First-principles data

Within r²SCAN+rVV10, MoO2Cl2 adsorbed on a full inhibitor layer of hexamethyldisilazane (bound by SiMe3(NHSiMe3) + H* → SiC3H9* + SiC3H11N; 2.7 per nm²), less one molecule per cell, on a-Al2O3 slab with 7.2 surface OH per nm² (1.11 nm² cell) (remark: one patch of a glass that a learned potential made; the slab has a lower form) is found to have a minimum interatomic distance between Mo of the adsorbed molecule and O of the substrate surface of 2.24 Å, a minimum interatomic distance between O of the adsorbed molecule and Al of the substrate surface of 2.01 Å, a height of the precursor's Mo relative to the undisturbed layer's topmost non-H atom of -1.5 Å and a Q_Bader(adsorbate) of -0.21 e. MoO2Cl2 adsorbed on a full inhibitor layer of trimethoxy(propyl)silane (bound by Si(nPr)(OMe)3 + H* → SiC5H13O2* + CH4O; 2.8 per nm²), less one molecule per cell, on a-SiO2 slab with 4.1 surface OH per nm² (1.45 nm² cell) was studied in r²SCAN+rVV10 (remark: one patch of a glass that a learned potential made; the slab has a lower form), where its minimum interatomic distance between Mo of the adsorbed molecule and O of the substrate surface equals 2.37 Å, its height of the precursor's Mo relative to the undisturbed layer's topmost non-H atom equals -2.3 Å and its Q_Bader(adsorbate) equals -0.08 e. MoO2Cl2 adsorbed on a full inhibitor layer of 3-hexyne (bound by hexyne + H* → C6H11*; 2.7 per nm²), less one molecule per cell, on amorphous MoO3, OH coverage 4.1 nm⁻² (native MoOx model) (1.46 nm² cell) was studied in r²SCAN+rVV10 (remark: one patch of a glass that a learned potential made), where its minimum interatomic distance between Mo of the adsorbed molecule and O of the substrate surface equals 2.16 Å, its height of the precursor's Mo relative to the undisturbed layer's topmost non-H atom equals 0.4 Å and its Q_Bader(adsorbate) equals -0.08 e. MoOF4 adsorbed on a-Ta2O5 slab with 4.7 surface OH per nm² (1.27 nm² cell) was studied in r²SCAN+rVV10 (remark: includes a surface proton's move; one patch of a glass that a learned potential made; the slab has a lower form), where its minimum interatomic distance between Mo of the adsorbed molecule and O of the substrate surface equals 1.85 Å, its minimum interatomic distance between F of the adsorbed molecule and H of the substrate surface equals 1.41 Å, its maximum Mo-F bond strain in the molecule on adsorption equals 15 % and its Q_Bader(adsorbate) equals -0.46 e.